Calculated properties

- rutile (titanium dioxide), Cr atom occupying a Ti lattice site, charge 0, spin 1, about C2 symmetry, nucleus: Ti with 6 O at 1.90 to 2.01 Å, 2.93 Å from the atom with the most spin, mean of 2 alike: PBEsol on HSE06 geometries (remark: hardly checked against measurements for such a metal) isotropic part of the ⁴⁷Ti hyperfine tensor -3.43 MHz, dipolar hyperfine constant T for ⁴⁷Ti (A∥ = a_iso + 2T) -0.23 MHz